Compound	Space group	Theory	Remark	Highest Γ-point phonon frequency [cm^-1]
Cd2CuGaSe4	I-4, #82	DFT-HSE06	without LO-TO splitting	245
Al2In2N3Sb	Pm, #6	DFT-PBEsol	without LO-TO splitting	702
AsPdY	F-43m, #216	DFT-PBEsol	without LO-TO splitting	191
GeO6PbSc2	R3, #146	DFT-PBEsol	without LO-TO splitting	674